First-principles data

compound & symmetry & case & method & work function Φ [eV] \\
\hline
Sn$_6$Au$_3$Ni$_2$Pd & P$\bar{3}$m1, No. 164 & (10$\bar{1}$0)-oriented surface, 3.6 Å thin film & GGA-PBEsol & 4.4 \\
TiB & Pnma & (110) surface, 8.1 Å film & HSE & 3.8 \\
Gd2Au2Sn & P4/mbm & (100) surface, 3.9 Å film & GGA-PBEsol & 3.7 \\
Sn$_2$InAu & R3m, No. 160 & (11$\bar{2}$0)-oriented surface, 6.5 Å thin film & r²SCAN & 4.2 \\
Zn$_2$Fe & I4$_1$/amd, No. 141 & (001)-oriented surface, 21.8 Å thin film & r²SCAN & 4.4 \\
Mo$_2$WNb & Immm, No. 71 & (100)-oriented surface, 11.1 Å thin film & HISS & 3.9 \\
RhIr$_4$Nb$_5$ & P4/mmm, No. 123 & (101)-oriented surface, 8.4 Å thin film & optB88-vdW & 4.0 \\
RuLa$_5$Te$_4$ & I4/m, No. 87 & (001)-oriented surface, 12.8 Å thin film & r2SCAN+SOC & 3.2 \\
TaO & Pm$\bar{3}$m, No. 221 & (110)-oriented surface, 15.8 Å thin film & GGA-PBEsol & 3.5 \\
Ga$_2$CuPtCa & P4/nmm, No. 129 & (100)-oriented surface, 6.4 Å thin film & r2SCAN+SOC & 3.9 \\
AlRh$_5$ & - & (101)-oriented film, ~11 Å slab cut parallel to {331} of the cubic parent structure, with Cu occupying the outermost Rh sites & GGA-PBEsol & 4.7 \\
Ti$_2$Zr$_2$C$_3$ & C2/m, No. 12 & (001)-oriented surface, 15.8 Å thin film & HSEsol & 3.4 \\
BiZrHf & I4mm, No. 107 & (110)-oriented surface, 13.2 Å thin film & TM & 3.8 \\
Au$_2$MgCa & R$\bar{3}$m, No. 166 & (11$\bar{2}$0)-oriented surface, 11.6 Å thin film & DFT-LDA & 3.8 \\
Ni$_2$Ca$_2$Ge & - & (100)-oriented film, thickness t ≈ 9 Å (ordered-cell indices) & GGA-PBEsol & 2.9 \\
Ga$_2$FeY$_8$ & C2/m, No. 12 & (100)-oriented surface, 8.5 Å thin film & HSE03 & 3.1 \\
AgSrO$_2$ & C2/m, No. 12 & (110)-oriented surface, 8.6 Å thin film & TASK & 5.4 \\
VTi$_2$N$_3$ & P2$_1$/m, No. 11 & (010)-oriented surface, 5.9 Å thin film & GGA-PBEsol & 3.5 \\
SrScP & - & (100) film, about 10 Å thick (on the ordered crystal's own axes), with Sn for the outermost Sc & optB88-vdW & 3.4 \\
Ni$_2$Y$_3$Si$_2$ & Immm, No. 71 & (010)-oriented surface, 10.1 Å thin film & r²SCAN & 3.7 \\
Ta$_5$Sb$_4$ & I4/m, No. 87 & (001)-oriented surface, 3.5 Å thin film & HSE & 4.2 \\
GaHf$_2$N & R3m, No. 160 & (11$\bar{2}$0)-oriented surface, 7.9 Å thin film & r2SCAN+D3(BJ)-ATM & 3.4 \\
Ti$_3$Sc & - & (001)-oriented film, ~9 Å thick ({0001} of the parent hexagonal lattice), outermost Sc replaced by La & GGA-PBEsol & 3.3 \\
NbHf$_3$CN$_2$ & Imm2, No. 44 & (010)-oriented surface, 9.0 Å thin film & r2SCAN+SOC & 3.1 \\